Simulation summary

CHGNet 0.3.0 (machine-learned potential) predicts that ordered W0.5Mo0.5 (Cmmm) ((100)-plane biaxial strain: +2.4%) (remark: without LO-TO splitting) has an ω_max(Γ) of 141 cm-1.
SevenNet-l3i5 (machine-learned potential) predicts that an atomically thin sheet of Sb2SeTe2 (strained +0.5% along both in-plane axes) (remark: without LO-TO splitting) has an ω_max(Γ) of 173 cm-1.
SevenNet-l3i5 (machine-learned potential) predicts that TiNb2Hf2C5 (R3m) (remark: without LO-TO splitting) has an ω_max(Γ) of 656 cm-1.
DFT-r2SCAN predicts that Sn2GePb (P-4m2) (remark: without LO-TO splitting) has an ω_max(Γ) of 199 cm-1.
PET-OMat-S (machine-learned potential) predicts that Sb2RuFeO6 (R3) (remark: without LO-TO splitting) has an ω_max(Γ) of 625 cm-1.
CHGNet 0.3.0+D3(BJ) (machine-learned potential) predicts that CdI2-type MgI2 (P-3m1) ((0001)-plane biaxial strain: -1.2%) (remark: without LO-TO splitting) has an ω_max(Γ) of 210 cm-1.
PET-MAD-S 1.6 (machine-learned potential) predicts that ordered Cd0.25Hg0.75S0.75Se0.25 (Amm2) (remark: without LO-TO splitting) has an ω_max(Γ) of 274 cm-1.
PET-OMAD-S (machine-learned potential) predicts that HfZrCN (P4/mmm) (remark: without LO-TO splitting) has an ω_max(Γ) of 568 cm-1.